DFT results

* Cu₂InSb in P4/mmm: DFT (LDA) (remark: doubtful: the cell is unstable against strain in DFT) elastic constant C11 105.4 GPa, elastic constant C12 124.2 GPa, elastic constant C13 52.04 GPa, elastic constant C33 181.0 GPa, elastic constant C44 -7.76 GPa
* CoSrBa₂Se₆ in Fm3̄m: PET-OMat-S (machine-learned potential) elastic constant C11 77.03 GPa, elastic constant C12 23.83 GPa, elastic constant C44 -2.39 GPa
* WCu₅Si₄ in P4/mmm: DFT (r2SCAN) (remark: doubtful: the cell is unstable against strain in DFT) elastic constant C11 118.6 GPa, elastic constant C12 198.8 GPa, elastic constant C13 116.4 GPa, elastic constant C33 263.8 GPa, elastic constant C44 32.51 GPa
* Pd₂ScSb in Fm3̄m: hybrid DFT (HSE06) (remark: doubtful: the cell is unstable against strain in DFT) elastic constant C11 120.5 GPa, elastic constant C12 139.0 GPa, elastic constant C44 63.71 GPa
* Pb₂SrN₂ in P3̄m1, on the lattice of SrCa2N2: PET-MAD-S 1.6 (machine-learned potential) elastic constant C11 99.18 GPa, elastic constant C12 64.82 GPa, elastic constant C13 126.0 GPa, elastic constant C33 90.75 GPa, elastic constant C44 35.64 GPa
* Au₂YbLiP₂ in P3̄m1, on the lattice of LiYbCu2P2: PET-OMat-S (machine-learned potential) elastic constant C11 312.2 GPa, elastic constant C12 165.6 GPa, elastic constant C13 117.9 GPa, elastic constant C33 186.5 GPa, elastic constant C44 27.56 GPa
* WAl4 in I4/m: DFT-PBEsol (remark: doubtful: the cell is unstable against strain in DFT) elastic constant C11 138.7 GPa, elastic constant C12 173.7 GPa, elastic constant C13 94.32 GPa, elastic constant C33 213.5 GPa, elastic constant C44 54.75 GPa
* Mo₂TaHfGe₂ in P4mm: DFT (r2SCAN) (remark: doubtful: the cell is unstable against strain in DFT) elastic constant C11 202.9 GPa, elastic constant C12 256.2 GPa, elastic constant C13 124.6 GPa, elastic constant C33 371.9 GPa, elastic constant C44 72.64 GPa
* ZnSnSSe in R3m: DFT-PBEsol (remark: doubtful: the cell is unstable against strain in DFT) elastic constant C11 54.50 GPa, elastic constant C12 35.00 GPa, elastic constant C13 22.24 GPa, elastic constant C33 48.66 GPa, elastic constant C44 -25.28 GPa
* Hg₂Ba₂AsSbF₂ in P4mm: DFT-PBEsol (remark: doubtful: the cell is unstable against strain in DFT) elastic constant C11 84.81 GPa, elastic constant C12 35.10 GPa, elastic constant C13 35.83 GPa, elastic constant C33 48.25 GPa, elastic constant C44 -21.43 GPa
* Au₃AgNi₈ in P6̄m2: PET-OMat-S (machine-learned potential) elastic constant C11 169.0 GPa, elastic constant C12 261.2 GPa, elastic constant C13 62.44 GPa, elastic constant C33 349.3 GPa, elastic constant C44 8.66 GPa
* CeCuO3 in R-3c: SevenNet-l3i5 (machine-learned potential) elastic constant C11 -235.4 GPa, elastic constant C12 650.2 GPa, elastic constant C13 125.8 GPa, elastic constant C33 193.6 GPa, elastic constant C44 2.79 GPa
* IrLiCs₂O₆ in Fm3̄m: DFT-PBEsol elastic constant C11 43.82 GPa, elastic constant C12 45.37 GPa, elastic constant C44 35.24 GPa
* SnLa in Pm3̄m: BEEF-vdW (remark: doubtful: the cell is unstable against strain in DFT) elastic constant C11 -4.58 GPa, elastic constant C12 75.66 GPa, elastic constant C44 -11.61 GPa
* ZrGeSi4N8 in I-4: hybrid DFT (HSE06) (remark: doubtful: the cell is unstable against strain in DFT) elastic constant C11 174.0 GPa, elastic constant C12 380.6 GPa, elastic constant C13 182.1 GPa, elastic constant C33 220.5 GPa, elastic constant C44 129.3 GPa
* Na2LiMnH6 in P-3m1: MACE-MPA-0 (machine-learned potential) elastic constant C11 61.33 GPa, elastic constant C12 20.20 GPa, elastic constant C13 -5.49 GPa, elastic constant C33 72.10 GPa, elastic constant C44 -1.57 GPa
* Ag2BrI in P4/mmm, on the lattice of Na2BrI: PET-OMat-S (machine-learned potential) elastic constant C11 21.76 GPa, elastic constant C12 2.28 GPa, elastic constant C13 15.26 GPa, elastic constant C33 8.54 GPa, elastic constant C44 8.99 GPa
* FeF₄ in I4̄2m: rVV10 (remark: doubtful: the cell is unstable against strain in DFT) elastic constant C11 43.04 GPa, elastic constant C12 -0.39 GPa, elastic constant C13 6.38 GPa, elastic constant C33 36.01 GPa, elastic constant C44 6.36 GPa
* VMgO₃ in R3̄, spins ferromagnetic: DFT-PBEsol (remark: doubtful: the cell is unstable against strain in DFT) elastic constant C11 293.7 GPa, elastic constant C12 138.7 GPa, elastic constant C13 117.6 GPa, elastic constant C33 271.7 GPa, elastic constant C44 -240.0 GPa
* Sc2Y2GaAs5 in R-3m: PET-OMAD-S (machine-learned potential) elastic constant C11 116.2 GPa, elastic constant C12 66.95 GPa, elastic constant C13 56.90 GPa, elastic constant C33 123.9 GPa, elastic constant C44 0.75 GPa
* GaHf₃C in Pm3̄m: DFT (r2SCAN) (remark: doubtful) elastic constant C11 310.7 GPa
* In₂AgAu₂Ni in R3m: PET-OMat-S (machine-learned potential) elastic constant C11 72.24 GPa, elastic constant C12 79.82 GPa, elastic constant C13 78.66 GPa, elastic constant C33 95.04 GPa, elastic constant C44 10.20 GPa
* V₇NbC₈ in P3m1: PET-OMat-S (machine-learned potential) elastic constant C11 227.0 GPa, elastic constant C12 398.6 GPa, elastic constant C13 76.30 GPa, elastic constant C33 258.9 GPa, elastic constant C44 84.20 GPa
* VRb₃Te₄ in I4̄3m, on the lattice of K3VTe4: PET-OMAD-S (machine-learned potential) elastic constant C11 39.60 GPa, elastic constant C12 12.75 GPa, elastic constant C44 -0.04 GPa
* ordered SnCd₀.₅Zn₀.₅Se₂ in I4̄2m: PET-OMat-S (machine-learned potential) elastic constant C11 38.64 GPa, elastic constant C12 33.94 GPa, elastic constant C13 37.56 GPa, elastic constant C33 54.78 GPa, elastic constant C44 -33.64 GPa
* Zn₄Co₃ in R3̄m, on the lattice of Ir3Zn4: SevenNet-l3i5 (machine-learned potential) (remark: doubtful: a control may not isolate what it is meant to, or may not be quite as described) elastic constant C11 110.4 GPa, elastic constant C12 63.25 GPa, elastic constant C13 20.02 GPa, elastic constant C33 94.30 GPa, elastic constant C44 13.03 GPa
* CrRb₃S₄ in I4̄3m: SevenNet-l3i5 (machine-learned potential) elastic constant C11 34.10 GPa, elastic constant C12 10.27 GPa, elastic constant C44 -6.31 GPa
* CsBrF2 in R-3m: DFT (r2SCAN) elastic constant C11 20.63 GPa, elastic constant C12 13.23 GPa, elastic constant C13 10.99 GPa, elastic constant C33 12.86 GPa, elastic constant C44 -0.40 GPa
* PdFe in Pm-3m: MACE-MPA-0 (machine-learned potential) (remark: not the ground state) elastic constant C11 97.25 GPa, elastic constant C12 172.5 GPa, elastic constant C44 92.27 GPa
* PtCo2CuAl4 in R-3m: EAM (force field) elastic constant C11 166.4 GPa, elastic constant C12 97.84 GPa, elastic constant C13 74.08 GPa, elastic constant C33 198.8 GPa, elastic constant C44 12.42 GPa
* SnAg₃ in Fm3̄m, on the lattice of Pd3Sn: SevenNet-l3i5 (machine-learned potential) elastic constant C11 184.0 GPa, elastic constant C12 201.6 GPa, elastic constant C44 59.17 GPa
* MgSnZnSe3 in P3m1: PET-OMat-S (machine-learned potential) elastic constant C11 63.67 GPa, elastic constant C12 65.64 GPa, elastic constant C13 39.84 GPa, elastic constant C33 96.39 GPa, elastic constant C44 7.47 GPa